Calculated properties

Crystal	Method	Remark	Decadic logarithm of an upper limit on the reaction rate constant in cm³ per molecule per second at 100 °C in the high-pressure limit	Decadic logarithm of an upper limit on the reaction rate constant in cm³ per molecule per second at 200 °C in the high-pressure limit	Decadic logarithm of an upper limit on the reaction rate constant in cm³ per molecule per second at 300 °C in the high-pressure limit	Decadic logarithm of an upper limit on the reaction rate constant in cm³ per molecule per second at 400 °C in the high-pressure limit
ligand redistribution TiH2Br2(g) + BH3(g) → TiH3Br(g) + BH2Br(g)	collision-limit rate theory on PBE0-D3(BJ)//ωB97X-D3(BJ)	not checked against measurements; no saddle was found, and the real rate may be far lower; the pair may be trapped as a complex	-25.3	-21.8	-19.4	-17.8
ligand redistribution HfH3Cl(g) + AlH3(g) → HfH4(g) + AlH2Cl(g)	collision-limit rate theory on PW6B95-D3(BJ)//ωB97X-D3(BJ)	not checked against measurements; no saddle was found, and the real rate may be far lower; the pair may be trapped as a complex	-18.3	-16.4	-15.2	-14.3